Calculated properties

HSE06+SOC run on AlBiF6 [R-3], holes (remark: The holes are so heavy that they may hop rather than move in bands, which the calculation assumes) finished: Seebeck coefficient at 300 K and a carrier concentration of 1e+18 cm⁻³ = 751 uV/K, Seebeck coefficient at 300 K and a carrier concentration of 1e+19 cm⁻³ = 552 uV/K, Seebeck coefficient at 300 K and a carrier concentration of 1e+20 cm⁻³ = 355 uV/K, Seebeck coefficient at 300 K and a carrier concentration of 1e+21 cm⁻³ = 163 uV/K
r²SCAN run on Li5ReN4 [Pmmn], at 600 K finished: Λ_median of heat-carrying phonons = 21 nm, κ-weighted median phonon speed = 3.1 km s⁻¹, κ-weighted median phonon relaxation time = 6.3 ps